keatite (silicon(IV) oxide), Cr substituting for Si (site 1 of 2), substituted fraction x = 1/12 by LDA (remark: doubtful: it includes the strain energy of another functional's geometry) → substitutional energy 4.5 eV
W₂OF₈ in No. 12, Ta substituting for W, substituted fraction x = 1/6 by r²SCAN (remark: doubtful: it includes the strain energy of another functional's geometry) → substitutional energy -3.7 eV